{"formula": "Bi2Se3 (0001)", "sg": "#166", "case": "tetradymite structure, 19.6 Å slab, relaxed in the 1×1 cell, cut between atomic planes 2.80 Å apart, with Se outermost on both sides, for the outermost Se atom", "xc": "r2SCAN+rVV10", "z − z_bulk (z along the outward surface normal) [Å]": 0.00, "magnitude of the lateral shift from the unrelaxed bulk position [Å]": 0.00, "Bader effective charge Q [e]": -0.66, "closest Se-Bi contact [Å]": 2.851}
{"formula": "LiNbO3 (10-11)", "sg": "#161", "case": "LiNbO3-structured 16.9 Å slab with O at both surfaces, cut along a corrugated surface whose sides interlock by 0.60 Å, relaxed in a 1×1 cell, for the Li atom 0.26 Å below the outermost atom on one face", "xc": "DFT (r2SCAN)", "remark": "may depend on the slab's thickness; the slab may have begun to change phase, so it may depend on the thickness", "z − z_bulk (z along the outward surface normal) [Å]": -0.42, "magnitude of the lateral shift from the unrelaxed bulk position [Å]": 1.51, "Bader effective charge Q [e]": 0.90, "closest Li-O contact [Å]": 1.835}
{"formula": "ZrC (210)", "sg": "#225", "case": "Zr atom 1.06 Å beneath the outermost atom of a relaxed 1×1 slab, Zr–C-terminated on both sides, thickness 15.8 Å, interlayer spacing 1.05 Å at the cleavage plane", "xc": "DFT (r2SCAN)", "z − z_bulk (z along the outward surface normal) [Å]": -0.11, "magnitude of the lateral shift from the unrelaxed bulk position [Å]": 0.07, "Bader effective charge Q [e]": 1.91, "closest Zr-C contact [Å]": 2.169}
{"formula": "FeAl (111)", "sg": "#221", "case": "16.4 Å slab cleaved between layers 0.82 Å apart to expose Fe and Al on opposite faces, positions optimized in the 1×1 cell, aluminum lying 2.29 Å below the highest atom of the iron face", "xc": "DFT (r2SCAN)", "remark": "a lower, probably false magnetic state was set aside", "z − z_bulk (z along the outward surface normal) [Å]": -0.09, "magnitude of the lateral shift from the unrelaxed bulk position [Å]": 0.00, "Bader effective charge Q [e]": 1.96, "closest Al-Fe contact [Å]": 2.292}
{"formula": "Ge (111)", "sg": "#227", "case": "29.5 Å thick slab, relaxed (1×1) surface, cleaved between atomic layers 2.46 Å apart, Ge atom 0.77 Å below the topmost atom", "xc": "DFT (r2SCAN)", "z − z_bulk (z along the outward surface normal) [Å]": 0.04, "magnitude of the lateral shift from the unrelaxed bulk position [Å]": 0.00, "Bader effective charge Q [e]": -0.02, "minimum Ge-Ge distance [Å]": 2.445, "local magnetic moment [μB]": 0.03}
{"formula": "HfSi2 (110)", "sg": "#63", "case": "C49 structure, axes c < a < b, 17.7 Å slab, relaxed in the 1×1 cell, cut between atomic planes 0.70 Å apart, with Si outermost on both sides, on one of the slab's two faces, for the outermost Si atom", "xc": "DFT (r2SCAN)", "remark": "r2SCAN probably overstates the clean faces' magnetism; may depend on the slab's thickness; the slab may have begun to change phase, so it may depend on the thickness", "lowest of the 2 distinct outward atomic displacements from the truncated-bulk position [Å]": -0.08, "displacement along the surface normal from the bulk site, outward positive, maximum of 2 distinct values [Å]": 0.34, "Δr_∥ from the bulk site, lowest of 2 distinct values [Å]": 0.05, "in-plane shift from the bulk-terminated position, upper of its 2 distinct values [Å]": 2.44, "Bader charge (lower of 2 distinct values) [e]": -0.65, "q_Bader (higher of 2 distinct values) [e]": -0.06}
{"formula": "Ni", "sg": "#225", "case": "open step edge parallel to [11-2] between (111) terraces, Ni atom coordinated by 11 atoms within 2.94 Å, non-reconstructed (132) vicinal with single-height steps separating terraces of width 4.9 Å", "xc": "DFT-PBEsol", "z − z_bulk (z along the outward normal of the vicinal surface) [Å]": 0.03, "average change from bulk in the lengths of bonds to neighboring atoms [%]": -0.3, "occupied d-band center relative to the Fermi level [eV]": -2.04, "local magnetic moment [μB]": 0.65}
{"formula": "Ta", "sg": "#229", "case": "kink in a step parallel to the [1-11] direction on the (110) facet, 7-fold coordinated Ta site (neighbors within 3.41 Å) on vicinal (15 10 -3) with 9.1 Å wide terraces and a kink–kink distance of 10.4 Å, no reconstruction", "xc": "DFT-PBEsol", "z − z_bulk (z along the outward normal of the vicinal surface) [Å]": -0.34, "average change from bulk in the lengths of bonds to neighboring atoms [%]": -5.1, "occupied d-band center relative to the Fermi level [eV]": -1.54}
{"formula": "TiSi2 (01-12)", "sg": "#180", "case": "C40 structure, 15.3 Å slab relaxed in the 1×1 cell, cleaved between atomic planes 0.44 Å apart with 1 Si per cell outermost on one face and 2 Si per cell on the other, face with 1 Si per cell outermost, Ti atom 1.08 Å below the outermost atom", "xc": "DFT (r2SCAN)", "remark": "r2SCAN probably overstates the clean faces' magnetism", "z − z_bulk (z along the outward surface normal) [Å]": -0.08, "magnitude of the lateral shift from the unrelaxed bulk position [Å]": 0.12, "Bader effective charge Q [e]": 1.21, "closest Ti-Si contact [Å]": 2.538}
{"formula": "TiN", "sg": "#225", "case": "open-type step running in the [11-2] direction on the (111) facet with nitrogen termination, single-layer step from (243) vicinal with 8.9 Å wide terraces, unreconstructed, termination with the second-lowest edge energy (PBEsol, μ at midpoint of elemental limits), least-coordinated atom N, CN 2, stoichiometric, Ti with CN = 5 (r ≤ 2.53 Å)", "xc": "DFT-PBEsol", "z − z_bulk (z along the outward normal of the vicinal surface) [Å]": 0.12, "average change from bulk in the lengths of bonds to neighboring atoms [%]": -1.9, "occupied d-band center relative to the Fermi level [eV]": -3.16}
{"formula": "W", "sg": "#229", "case": "ledge along [-111] on the (211)-oriented surface, W atom coordinated by 10 atoms within 3.28 Å, non-reconstructed (523) vicinal with single-height steps separating terraces of width 11.2 Å", "xc": "DFT-PBEsol", "z − z_bulk (z along the outward normal of the vicinal surface) [Å]": -0.09, "average change from bulk in the lengths of bonds to neighboring atoms [%]": -1.7, "occupied d-band center relative to the Fermi level [eV]": -2.48}
{"formula": "Co", "sg": "#194", "case": "ledge along [0001] on the (10-10)-oriented surface, 8-fold coordinated Co atom (cutoff 2.92 Å) on the unreconstructed (3-1-20) vicinal surface, monolayer-high steps, 6.1 Å wide terraces with closely spaced top two planes, PBEsol minimum-energy edge termination with 7-fold coordinated Co as its least coordinated atom", "xc": "DFT-PBEsol", "z − z_bulk (z along the outward normal of the vicinal surface) [Å]": -0.04, "average change from bulk in the lengths of bonds to neighboring atoms [%]": -1.1, "occupied d-band center relative to the Fermi level [eV]": -2.10, "local magnetic moment [μB]": 1.80}
{"formula": "RuAl", "sg": "#221", "case": "kink in a step parallel to the [1-11] direction on the (110) facet, no reconstruction, vicinal (6 5 -2) cell with kinks every 8.6 Å along the step and 8.0 Å terraces, kink holding 0.5 more Al atoms than bulk plus terraces, Al with coordination number 12 at a 3.09 Å cutoff", "xc": "DFT-PBEsol", "z − z_bulk (z along the outward normal of the vicinal surface) [Å]": 0.01, "average change from bulk in the lengths of bonds to neighboring atoms [%]": -0.4}
{"formula": "Pt", "sg": "Fm-3m", "case": "(311) surface, 15.4 Å slab, relaxed in the 1×1 cell, cut between atomic planes 1.19 Å apart, for the outermost Pt atom", "xc": "DFT (r2SCAN)", "remark": "a lower, probably false magnetic state was set aside", "z − z_bulk (z along the outward surface normal) [Å]": -0.18, "magnitude of the lateral shift from the unrelaxed bulk position [Å]": 0.20, "Bader effective charge Q [e]": -0.04, "minimum Pt-Pt distance [Å]": 2.658}
{"formula": "ScN (211)", "sg": "#225", "case": "N site 0.59 Å under the highest surface atom, optimized 1×1 slab, 15.6 Å thick, cut between layers with spacing d = 0.92 Å, Sc + N termination at both top and bottom", "xc": "DFT (r2SCAN)", "remark": "may depend on the slab's thickness", "z − z_bulk (z along the outward surface normal) [Å]": -0.13, "magnitude of the lateral shift from the unrelaxed bulk position [Å]": 0.01, "Bader effective charge Q [e]": -1.75, "closest N-Sc contact [Å]": 1.961}
{"formula": "CoSi2", "case": "open step along [11-2] on the (111) surface, fluorite structure, unreconstructed, terrace ending in a whole Si-Co-Si layer, one layer high, from the vicinal (597) surface with terraces 13.2 Å wide, second lowest-energy edge termination in PBEsol at midway chemical potentials, whose least coordinated atom is Si with 5 neighbours, stoichiometric, mean over the Si atoms with 7 neighbours within 2.76 Å", "xc": "DFT-PBEsol", "z − z_bulk (z along the outward normal of the vicinal surface) [Å]": -0.03, "average change from bulk in the lengths of bonds to neighboring atoms [%]": -1.1}
{"formula": "RhSi (110)", "sg": "#198", "case": "B20 structure, 16.6 Å slab, relaxed in the 1×1 cell, cut between atomic planes 0.44 Å apart, with Si outermost on both sides, for the Rh atom 0.54 Å below the outermost atom", "xc": "DFT (r2SCAN)", "z − z_bulk (z along the outward surface normal) [Å]": -0.06, "magnitude of the lateral shift from the unrelaxed bulk position [Å]": 0.05, "Bader effective charge Q [e]": -0.74, "closest Rh-Si contact [Å]": 2.398}